{"formula": "bare m-HfO2(-111) surface", "case": "C atom (in C3H9Si; bonded to 3 H and Si; one of 3 alike) of the adsorbed product of the step SiMe3(NMe2) → SiMe3* + NMe2*, θ = 0.76 nm⁻²", "xc": "HSE06 ΔSCF on r2SCAN+rVV10 geometries", "remark": "not checked against measurements; the product may have lower forms", "core-level C 1s binding-energy shift (relative to C bonded to 3 H and Si in gaseous SiMe3(NMe2)) [eV]": -0.18}
{"formula": "hydroxylated α-quartz SiO2(10-10) with 7.6 vicinal silanol groups per nm²", "case": "C atom (bonded to 3 H and In; one of 3 alike) of intact adsorbed InMe3, θ = 0.76 nm⁻²", "xc": "HSE06 ΔSCF on r2SCAN+rVV10 geometries", "remark": "not checked against measurements", "core-level C 1s binding-energy shift (relative to C bonded to 3 H and In in gaseous InMe3) [eV]": -0.40}
{"formula": "Ir(111) surface with a 1/4 ML (2×2) oxygen overlayer in fcc hollow sites", "case": "C atom (bonded to 3 H and C; C-C 1.52 Å; one of 2 alike) of intact adsorbed tBuNH2, θ = 0.98 nm⁻²", "xc": "RPBE ΔSCF on r2SCAN+rVV10 geometries", "remark": "not checked against measurements", "core-level C 1s binding-energy shift (relative to C bonded to 3 H and C in gaseous tBuNH2, after adding the adsorbate-free surface's work function) [eV]": -0.42}
{"formula": "Si(100)-(2×1), with one H on each dimer atom", "case": "C atom (in C7H9Mn; bonded to 3 H and C) of the adsorbed product of the step Si-H* + Mn(EtCp)2 → Si-Mn(EtCp)* + EtCpH, coverage 0.85 per nm²", "xc": "PBEsol ΔSCF on r2SCAN+rVV10 geometries", "remark": "not checked against measurements; the free molecule's spin state is unsure; the product may have lower forms", "core-level C 1s binding-energy shift (relative to C bonded to 4 H in gaseous CH4) [eV]": -0.95}
{"formula": "pristine MgO(100)", "case": "C atom (bonded to H, O and 2 C) of intact adsorbed iPrOH, θ = 0.71 nm⁻²", "xc": "r2SCAN ΔSCF on r2SCAN+rVV10 geometries", "remark": "not checked against measurements", "core-level C 1s binding-energy shift (relative to C bonded to H, O and 2 C in gaseous iPrOH) [eV]": -0.95, "initial-state part of the C 1s shift (relative to C bonded to H, O and 2 C in gaseous iPrOH) [eV]": 0.11, "final-state (screening) part of the C 1s shift (relative to C bonded to H, O and 2 C in gaseous iPrOH) [eV]": -1.06}
{"formula": "uncovered (111) face of aluminum", "case": "C atom (in C6H5CoO; bonded to H, 2 C and Co; one of 5 alike) of the adsorbed product of the step CoCp(CO)2 → Co(C5H5)(CO)* + CO*, θ = 0.91 nm⁻²", "xc": "RPBE ΔSCF on r2SCAN+rVV10 geometries", "remark": "not checked against measurements; the product may have lower forms; a charge-transfer final state, so the main line may lie higher", "core-level C 1s binding-energy shift (relative to C bonded to H, 2 C and Co in gaseous CoCp(CO)2, after adding the adsorbate-free surface's work function) [eV]": -1.92}
{"formula": "nitrided SiO2/4H-SiC(11-20)", "case": "C atom (bonded to 1 C at 1.58 Å and 3 Si at 1.91 to 1.93 Å; bonded to the added C; 2.1 Å into the 4H-SiC from the interface) at C on Si's site (charge 0; 0.9 Å into the 4H-SiC from the interface) in a stack", "xc": "HSE06 ΔSCF", "remark": "atoms' shifts narrowly missed their lab check; one small model of the interface", "core-level C 1s binding-energy shift (relative to the same atom without the defect) [eV]": 0.61}
{"formula": "hexagonal boron nitride", "case": "C replacing B neighboring C replacing N, at the measured lattice, charge 0, atom: C with 1 C at 1.37 Å and 2 N at 1.41 Å, part of the defect", "xc": "PBEsol ΔSCF on r2SCAN geometries", "remark": "such values missed their lab check", "core-level C 1s binding-energy shift (relative to C on N's site at charge -1) [eV]": 6.77}